First-principles data

MgP2O6 (space group C2/c), no spin by r2SCAN => E_form -2.60 eV/atom
Nb (space group Im-3m), no spin by r2SCAN => E_form 0.00 eV/atom
Sr3Ti2Ta2O12 (space group Pn-3m) by HSE06 => E_form -3.17 eV/atom
Mo3S3Br (space group R-3) by r2SCAN => E_form -0.81 eV/atom
NaWS3 (space group P-1) by r²SCAN+rVV10 => E_form -0.85 eV/atom
In5Zr5Nb4N6 (space group P3m1) by r2SCAN => E_form -1.06 eV/atom
Sm2CoHfO6 (space group P21/c) by r²SCAN+U+rVV10 => E_form -3.35 eV/atom
Na2BeSiSe4 (space group Pc) by r2SCAN => E_form -0.96 eV/atom
Sc2Te2Se (space group Fddd) by r²SCAN+rVV10 => E_form -1.60 eV/atom
Pd5Be4P (space group R-3m) by r2SCAN => E_form -0.42 eV/atom
InZr2CS2 (space group P-3m1) by r2SCAN => E_form -1.22 eV/atom
antiperovskite Ni3ZnN by r2SCAN => E_form -0.17 eV/atom
LiSn4Se4S4 (space group F-43m) by r2SCAN => E_form -0.59 eV/atom
GaSi3C3N (space group Pmm2) by r2SCAN => E_form -0.38 eV/atom
Na2CaSiO4 (space group P213) by r2SCAN => E_form -2.67 eV/atom
perovskite NaCoF3 by HSE06 => E_form -2.67 eV/atom